Calculated properties

compound	symmetry	system	theory	remark	result
an extra Mo atom in porous organosilicate glass (SiCOH) with two methyl groups to three Si	-	charge +1, mean over cells	DD-PBE0 on r²SCAN geometries	not checked against measurements; the glass is a bond-switching model; an electronic state is unsure; a saddle is unconfirmed; a lower path may be missing	energy barrier to migrate 10 Å from the most stable site 2.21 eV
SiH4 adsorbed on bare Ru(10-10)	-	coverage 1.09 per nm², reacted: split into SiH (on Ru) and 3 × H (on Ru), 3 Si-H bonds opened	r²SCAN+rVV10	-	QTAIM net charge on the adsorbate's original atoms -0.41 e; work function change upon adsorption 0.04 eV
clean Si(001)-(2×1) under +3.0% biaxial strain	-	reaction P (adatom) + Si (top layer) → P (top layer) + Si (adatom) (an adatom's exchange into the top layer), 2.51 nm² supercell	transition-state theory on RPBE//r²SCAN+rVV10	not checked against measurements; a bare dimer is flat rather than buckled in some state; a structure isn't fully relaxed; its electronic state is in doubt; on this stretched face a flat dimer may be lower	base-10 logarithm of the barrier-crossing rate constant in s⁻¹ at 400 °C 5.4; base-10 logarithm of the barrier-crossing rate constant in s⁻¹ at 600 °C 7.2; base-10 logarithm of the barrier-crossing rate constant in s⁻¹ at 800 °C 8.4; base-10 logarithm of the barrier-crossing rate constant in s⁻¹ at 1000 °C 9.1
gaseous Sn(NH2)3	-	name: triamidotin	ωB97M-V//ωB97X-D3(BJ)	-	ΔE for anion relaxation from the neutral equilibrium structure -0.57 eV
amorphous Si<sub>3</sub>N<sub>4</sub> surface terminated with 4.3 NH<sub>2</sub> and 4.3 NH per nm²	-	etch step (*N)3SiF + HF(g) + H2O(g) → (*N)2SiF2 + *NH + H2O(g) (HF breaking the Si-N back bond, with H2O as the proton's relay), at the Si atom initially bonded to one F (1.61 Å) and three N (1.74, 1.74, 1.75 Å), 1.74 Å bond cleaved, 1.16 nm² surface cell	transition-state theory on r²SCAN+rVV10	this method missed its lab check on barriers; a lower path may exist; its edge-sharing tetrahedra may be unusually reactive; one patch of a glass that a learned potential made; one site of one small amorphous model; the surface is metastable, as it has a lower form	decadic logarithm of the barrier-crossing rate constant in s⁻¹ from the adsorbed state at 25 °C -20.2; decadic logarithm of the barrier-crossing rate constant in s⁻¹ from the adsorbed state at 250 °C -6.0; decadic logarithm of the barrier-crossing rate constant in s⁻¹ from the adsorbed state at 600 °C 1.5
hydrogenated amorphous SiCN with 21 atomic percent hydrogen (simulated as Si<sub>46</sub>N<sub>32</sub>C<sub>26</sub>H<sub>28</sub>)	-	reaction Si-H + NH3 → Si-NH2 + H2 of one molecule with one Si-H bond, attack at Si with 1 H, 1 N and 2 C nearest neighbors, breaking a typical 1.49 Å bond to H, itself attached to 1 Si	r²SCAN on r²SCAN+rVV10 geometries	not checked against measurements; the glass is a bond-switching model; other bonds change too; this glass's gap and easiest reactions may be those of defects	energy of the unreacted molecule adjacent to the bond vs. the isolated molecule and guest-free glass 0.46 eV
fluorite calcium fluoride	-	vacancy–H complex (Va<sub>Ca</sub>–H<sub>i</sub>), q = -1	r2SCAN meta-GGA	-	⟨q<sub>Bader</sub>⟩ over 2 F atoms at 3.8 Å from the defect centre -0.85 e; ⟨q<sub>Bader</sub>⟩ over 2 F atoms at 3.9 Å from the defect centre -0.85 e; Bader charge on a single Ca atom at 4.6 Å from the defect centre 1.69 e
amorphous HfO2 with 6.7 OH per nm²	-	reaction [C4H9S]* + Hf(MeCp)2Me(OMe) → Me* + [C4H9S]Hf(MeCp)2(OMe) (Hf(MeCp)2Me(OMe) = methoxo(methyl)bis(methylcyclopentadienyl)hafnium) at a full inhibitor layer of butanethiol (bound by BuSH + OH* → C4H9S* + H2O; 3.3 per nm²), 1.19 nm² cell, gas at 10 Pa	transition-state theory on ωB97M-V//r²SCAN+rVV10	not checked against measurements; one patch of a glass that a learned potential made; with estimated vibrations	lg(r<sub>net</sub> / s⁻¹) per site, competing pathways excluded, T = 150 °C -9.5; lg(r<sub>net</sub> / s⁻¹) per site, competing pathways excluded, T = 250 °C -8.6; lg(r<sub>net</sub> / s⁻¹) per site, competing pathways excluded, T = 350 °C -7.9
rutile TiO<sub>2</sub> with 4 Ti replaced by Te in a supercell of 8 formula units	-	disorder modeled by one unstressed quasirandom cell, P1 space group, ideal rutile frame with b ≥ a	DFT-LDA	not checked against measurements; functionals give different forms of the rutile cell	unit cell parameter a 4.750 angstrom; b 4.771 angstrom; c lattice parameter 3.209 angstrom; V/Z 36.30 Å3; greatest deviation of any interaxial angle from 90° 2.2 degrees
SiO<sub>2</sub> (amorphous, densified)	-	one Ne atom, one amorphous cell, at its Si8O8 ring bottleneck, nearest atom 1.85 Å from the center in the gas-free matrix, minimum penetrant–matrix distance Ne–O 2.28 Å	r²SCAN on r²SCAN+rVV10 geometries	not checked against measurements; the glass is a bond-switching model	permeation barrier (highest point on the lowest-barrier path through the glass, relative to the free gas) 0.95 eV; E<sub>TS</sub> − E<sub>min</sub> for diffusion (TS: highest point of the easiest path through the glass, min: lowest-energy site) 1.01 eV
amorphous In-Ga-Zn oxide (In:Ga:Zn = 2:3:1)	-	O atom (bonded to 2 In and 1 Ga; to 3 In and 1 Ga without the defect; 2.12 Å from the defect) at an O vacancy holding two H (charge +2; as one H on metal and a hydroxyl; the missing O was bonded to 1 In and 2 Ga; nearest metals Ga at 2.0 Å, In at 2.0 Å, Ga at 2.5 Å, Zn at 3.5 Å and Ga at 3.5 Å)	r2SCAN meta-GGA	not checked against measurements; a learned potential made the glass; without the cell's charged background, about 0.2 eV higher per unit of positive charge; with the core hole its sign may differ	O 1s XPS binding energy shift (initial-state approximation) referenced to the mean of all O sites in the defect-free film 0.19 eV; defect-induced initial-state shift in the O 1s binding energy of the same atom 0.13 eV
(100) face of ZnCl<sub>2</sub> in the δ phase	-	reaction Zn* + 2 Cl* + 2 C2H6(g) → Zn vacancy + Zn(C2H5)2(g) + 2 HCl(g) at a top Zn atom (originally bonded to 4 Cl), 1.82 nm² supercell	r²SCAN+rVV10	this method missed its lab check on which materials etch	energy of the overall reaction per atom removed 5.93 eV
reaction Rh(hfac)(CO)2* + O* → Rh(CO)2* + CF3C(O)2CHC(CF3)O* on Rh(111)	-	hfac: hexafluoroacetylacetonate	harmonic transition-state theory on r²SCAN+rVV10//rev-vdW-DF2	the same calculation in rev-vdW-DF2 missed its lab check on barriers; the saddle is only one stage's, and another may be higher; DFT didn't follow the whole path; the slab's lower magnetic state isn't used	log₁₀(k<sub>1</sub>/s⁻¹), forward step, per site with θ = 1 for each adsorbed reactant, T = 200 °C -1.7; log₁₀(k<sub>1</sub>/s⁻¹), forward step, per site with θ = 1 for each adsorbed reactant, T = 300 °C 0.8; log₁₀(k<sub>1</sub>/s⁻¹), forward step, per site with θ = 1 for each adsorbed reactant, T = 400 °C 2.5; log10 k<sub>b</sub> (s⁻¹ per site, unit coverages) at 300 °C 9.6
H loss from adsorbed CH<sub>3</sub>C(CH)(CH<sub>2</sub>)NH<sub>2</sub> to give CH<sub>3</sub>C(C)(CH<sub>2</sub>)NH<sub>2</sub>* and H* on β-Mo<sub>2</sub>N(001) with Mo/N termination	-	-	RPBE//rev-vdW-DF2	-	intrinsic activation energy of the surface step, from the adsorbed reactant 0.33 eV
Langmuir–Hinshelwood step MoO<sub>2</sub>Cl<sub>2</sub>* + SiH<sub>3</sub>* → MoO<sub>2</sub>Cl* + SiH<sub>3</sub>Cl* on Mo(111)	-	-	r²SCAN+rVV10//rev-vdW-DF2	this method puts whole depositions too far uphill	reaction energy with each species adsorbed separately 1.63 eV
layered hexagonal AlN co-doped with 16.7 cat% Mg and 16.7 cat% Ti, held flat	-	cell and ions relaxed to zero stress, single Al<sub>32</sub>Mg<sub>8</sub>Ti<sub>8</sub>N<sub>48</sub> SQS cell	DFT-LDA	not checked against measurements	a lattice parameter 3.348 angstrom; c-axis lattice constant 4.142 angstrom
gaseous GeH(OMe)2	-	name: hydridodimethoxogermanium	CCSD(T)//ωB97X-D3(BJ)	not checked against measurements	IP_vert 8.09 eV; adiabatic ionization energy 6.96 eV; E(neutral) − E(anion) with both at the neutral equilibrium geometry 1.24 eV; adiabatic electron affinity 2.14 eV; first VDE of the corresponding monoanion 2.82 eV
anatase TiO<sub>2</sub> supercell of 16 formula units with 2 Ti replaced by Nd and 1 O vacancy	-	minimum-energy configuration among those examined, no residual stress, sp. gr. P1, anatase parent-cell axes (a ≤ b), monodomain at constant strain and 0 K	r²SCAN+rVV10 with PBEsol's Born charges and ε∞	this method missed its lab check; functionals disagree over twofold along one direction; the cell is polar, so this may be a frozen ferroelectric's response	smallest principal static dielectric constant ε<sub>s</sub>,min 22.3; intermediate principal static dielectric constant 33.4; largest principal component of the total (electronic + ionic) static dielectric tensor 49.4
SrTiO<sub>3</sub> (perovskite, 8 f.u. cell, 6 Y in place of Sr, 6 Al in place of Ti)	-	one quasi-random cell, stress-free, space group Pm, pseudocubic axes a ≤ b ≤ c, single domain at 0 K and fixed strain	r²SCAN+rVV10 with PBEsol's Born charges and ε∞	this method missed its lab check; omits the quantum motion that keeps real SrTiO3 non-polar	mean static dielectric constant ε<sub>0</sub> 23.3; static κ along the a axis 26.0; zero-frequency dielectric constant for E ∥ b 21.2; c-axis static dielectric constant 22.8
clean TiN(100)	-	Si atom (bonded to 3 H and N, and to N of the surface) of intact adsorbed SiH3(NiPr2), adsorbate coverage of 0.86 per nm²	PBEsol ΔSCF on r²SCAN+rVV10 geometries	its lab check passed, but had no case like this	E<sub>B</sub>(Si 2p3/2) (E<sub>F</sub> = 0, calibrated to one experimental line) 101.47 eV
gas-phase EI fragmentation pathway SbCl<sub>2</sub>(SH) + e⁻ → [SbCl<sub>2</sub>]⁺ + SH + 2e⁻	-	-	CCSD(T)//ωB97X-D3(BJ)	not checked against measurements	thermochemical onset at 0 K 10.85 eV
reaction [Cd(H<sub>2</sub>O)<sub>7</sub>]²⁺ + C<sub>6</sub>H<sub>4</sub>O<sub>2</sub>²⁻ ⇌ [Cd(C<sub>6</sub>H<sub>4</sub>O<sub>2</sub>)(H<sub>2</sub>O)<sub>3</sub>] + 4 H<sub>2</sub>O in aqueous solution	-	ligand, in any protonation state: catecholate	ωB97M-V/SMD//B3LYP-D4 with 12 explicit outer waters plus a DLPNO-CCSD(T) correction found without them	the same calculation in ωB97M-V/SMD missed its lab check; the method's mean absolute error on like measurements is 2.3 log units	log K for binding at 25 °C 13.0
an isolated pair of neutral Zn and Cs atoms	-	lowest electronic state found, relative to the separate atoms	scalar-relativistic ωB97M-V	not checked against measurements	interaction energy at a separation of 0.3 Å 9809.6 eV; interaction energy at a separation of 0.35 Å 6615.3 eV; interaction energy at a separation of 0.4 Å 4646.5 eV; interaction energy at a separation of 0.45 Å 3268.9 eV; interaction energy at a separation of 0.5 Å 2347.8 eV; interaction energy at a separation of 0.6 Å 1307.7 eV
single Bi atom on free-standing monolayer 1H-WS<sub>2</sub> with a V_WS3 vacancy complex (one W and three neighbouring S, cut from the upper face)	-	-	HSE06+rVV10 on r²SCAN+rVV10 geometries	the same calculation in r2SCAN+rVV10 missed its lab check	E<sub>sheet</sub> + E<sub>free</sub> atom − E<sub>sheet</sub>+atom at the most stable site 2.71 eV; energy of the transition state for crossing the sheet, with the free atom as zero -0.79 eV; energy at the most stable site relative to an adatom on the pristine sheet -2.39 eV; relative energy of the pass-through transition state (zero: adatom on pristine sheet) -0.47 eV
gas-phase dissociative electron attachment e⁻ + Ir(acac)(CO)2 → Ir(CO)2⁻ + acac	-	acac: acetylacetonato	PBE0-D3(BJ)//ωB97X-D3(BJ)	not checked against measurements	thermochemical onset at 0 K 2.48 eV
reaction AlCpCl* → Al(Cp)* + Cl* on Al-terminated γ-TiAl(110)	-	-	harmonic transition-state theory on optB88-vdW//rev-vdW-DF2	the same calculation in rev-vdW-DF2 missed its lab check on barriers	log10(k<sub>f</sub>/s⁻¹) at 200 °C 10.1; log10(k<sub>f</sub>/s⁻¹) at 300 °C 10.6; log10(k<sub>f</sub>/s⁻¹) at 400 °C 10.9; log10 k<sub>b</sub> (s⁻¹ per site, unit coverages) at 300 °C 12.6
oxidative attack of H<sub>2</sub>O<sub>2</sub> on the Ge–Si bond of the Ge(SiH<sub>3</sub>)(OH)<sub>2</sub>–SiH<sub>3</sub> cluster model of SiGe in water	-	1 further explicit water, etchant at 1 mol/L, multistep oxidation	LC-ωPBE-D3(BJ)/SMD//B3LYP-D4	this method missed its lab check	ΔG(separated reactants → reactant complex) at 25 °C 21.6 kJ/mol; free energy of TS1 with respect to the isolated reactants at 25 °C (Si–O formation with 2 H transfers) 95.8 kJ/mol; relative Gibbs free energy of Int1 (bond unbroken, 25 °C, separated reactants = 0) 101.0 kJ/mol; ΔG(isolated reactants → transition state 2) for cleavage of the Ge–Si bond at 25 °C 119.5 kJ/mol; Gibbs free energy of the second intermediate (bond cleaved, nothing in its place) relative to the separated reactants at 25 °C 66.9 kJ/mol; Gibbs energy of the third transition state relative to the separated reactants (Ge-O forms, O-O breaks and 2 H transfers, 25 °C) 120.5 kJ/mol
the reaction Al(C2H5)(acac)* → Al(C2H5)* + acac* on Al/Rh-terminated RhAl(110)	-	acac: acetylacetonate	rev-vdW-DF2	this method missed its lab check; the surface itself rearranges; DFT didn't follow the whole path	intrinsic activation energy of the surface step, from the adsorbed reactant 1.19 eV
monoclinic P21/c phase of ZrO<sub>2</sub> with 3.12% of the O atoms removed for charge compensation and 6.25% of the cations replaced by Sr, layer by layer, in adjacent cation planes normal to the b axis of the ferroelectric phase	-	Zr<sub>30</sub>Sr<sub>2</sub>O<sub>62</sub> cell at its equilibrium lattice parameters	HSE06 on r²SCAN+rVV10 geometries	not checked against measurements	theoretical electronic band gap (counting any defect levels) 5.07 eV
CO/Al<sub>3</sub>Ti(110) adlayer system with Al termination	-	supercell area of 1.4 nm²	optB88-vdW//rev-vdW-DF2	not checked against measurements	mean adsorption energy (per adsorbate, negative for favorable adsorption) at a surface density of 0.7 nm⁻² -1.23 eV; mean adsorption energy (per adsorbate, negative for favorable adsorption) at a surface density of 2.1 nm⁻² -1.16 eV; mean adsorption energy (per adsorbate, negative for favorable adsorption) at a surface density of 4.3 nm⁻² -1.03 eV
Nb	Im-3m	free-standing 1.15 nm thick (111) film, 12 atomic layers, 300 K, current along [10-1]	r2SCAN meta-GGA	not checked against measurements; magnetic here, unlike the bulk, perhaps spuriously; functionals differ widely on its moments	Sharvin conductance per unit width with E<sub>F</sub> shifted by -0.2 eV 10.6 G₀/nm; Sharvin conductance per unit width with E<sub>F</sub> shifted by -0.1 eV 5.81 G₀/nm; Sharvin conductance per unit width with E<sub>F</sub> shifted by +0.1 eV 6.26 G₀/nm; Sharvin conductance per unit width with E<sub>F</sub> shifted by +0.2 eV 6.95 G₀/nm
the gas-phase dissociative electron attachment e⁻ + MeCN → CN + CH3⁻	-	parent molecule: acetonitrile	B2GP-PLYP-D3(BJ)//ωB97X-D3(BJ)	not checked against measurements	thermochemical onset at 0 K 5.43 eV